First-principles data

When bis(cyclopentadienyl)dimethylhafnium adsorbed on a full inhibitor layer of trimethoxy(propyl)silane (bound by Si(nPr)(OMe)3 + H* → SiC5H13O2* + CH4O; 2.5 per nm²) on a-HfO2 slab with 6.7 surface OH per nm² (lateral cell area: 1.19 nm²) is calculated with r2SCAN+rVV10 (remark: one patch of a glass that a learned potential made), the shortest H···H distance between the molecule and an inhibitor is 2.21 Å, the z(Hf, precursor) − z(top heavy atom, undisturbed layer) is 1.9 Å and the Bader charge of the adsorbate is -0.01 e.
We ran r2SCAN+rVV10 on (cyclopentadienyl)tris(dimethylamido)hafnium adsorbed on a full inhibitor layer of pyridine (bound by pyridine → C5H4N* + ½ H2; 4.7 per nm²), less one molecule per cell, on bare W(110) (1.48 nm² cell) and found that its shortest H···H distance between the molecule and an inhibitor is 2.23 Å, its z(Hf, precursor) − z(top heavy atom, undisturbed layer) is 2.9 Å and its Bader charge of the adsorbate is -0.01 e.
When tricarbonyl(trimethylenemethane)ruthenium adsorbed on a full inhibitor layer of benzaldehyde (bound by benzaldehyde → C7H5O* + ½ H2; 2.5 per nm²) on bare (0001) face of ruthenium (lateral cell area: 1.57 nm²) is calculated with r2SCAN+rVV10, the shortest H···H distance between the molecule and an inhibitor is 2.21 Å, the z(Ru, precursor) − z(top heavy atom, undisturbed layer) is 0.3 Å and the Bader charge of the adsorbate is -0.01 e.
When bis(tert-butylimido)bis(dimethylamido)molybdenum adsorbed on a full inhibitor layer of 3-hexyne (bound by hexyne → C6H9* + ½ H2; 2.8 per nm²) on clean (100) surface of TiN (lateral cell area: 1.78 nm²) is calculated with r2SCAN+rVV10 (remark: its electronic state is in doubt), the shortest H···H distance between the molecule and an inhibitor is 2.05 Å, the z(Mo, precursor) − z(top heavy atom, undisturbed layer) is 2.1 Å and the Bader charge of the adsorbate is 0.01 e.
We ran r2SCAN+rVV10 on tetrakis(dimethylamido)hafnium adsorbed on a full inhibitor layer of butylamine (bound by BuNH2 → C4H10N* + ½ H2; 6.1 per nm²), less one molecule per cell, on bare (111) face of copper (lateral cell area: 1.48 nm²) and found that its shortest H···H distance between the molecule and an inhibitor is 2.18 Å, its z(Hf, precursor) − z(top heavy atom, undisturbed layer) is 2.8 Å and its Bader charge of the adsorbate is 0.01 e.
We ran r2SCAN+rVV10 on bis(ethylcyclopentadienyl)ruthenium adsorbed on a full inhibitor layer of ethanol (bound by EtOH → C2H5O* + ½ H2; 5.9 per nm²), less one molecule per cell, on bare (110) face of molybdenum (lateral cell area: 1.54 nm²) (remark: the reference layer relaxed to a lower form) and found that its shortest H···H distance between the molecule and an inhibitor is 2.29 Å, its z(Ru, precursor) − z(top heavy atom, undisturbed layer) is 2.8 Å and its Bader charge of the adsorbate is 0.01 e.
We ran r2SCAN+rVV10 on (cyclopentadienyl)tris(dimethylamido)hafnium adsorbed on a full inhibitor layer of pivalic acid (bound by tBuCOOH + OH* → C5H9O2* + H2O; 2.8 per nm²), less one molecule per cell, on a-SiO2 slab with 4.1 surface OH per nm² (lateral cell area: 1.45 nm²) (remark: one patch of a glass that a learned potential made; the slab has a lower form) and found that its shortest H···H distance between the molecule and an inhibitor is 2.21 Å, its z(Hf, precursor) − z(top heavy atom, undisturbed layer) is -0.1 Å and its Bader charge of the adsorbate is 0.02 e.
We ran r2SCAN+rVV10 on bis(cyclopentadienyl)dihydridomolybdenum adsorbed on a full inhibitor layer of aniline (bound by aniline + OH* → C6H6N* + H2O; 4.5 per nm²) on a-Al2O3 slab with 7.2 surface OH per nm² (lateral cell area: 1.11 nm²) (remark: one patch of a glass that a learned potential made; the slab has a lower form) and found that its shortest H···H distance between the molecule and an inhibitor is 2.06 Å, its z(Mo, precursor) − z(top heavy atom, undisturbed layer) is 3.3 Å and its Bader charge of the adsorbate is 0.00 e.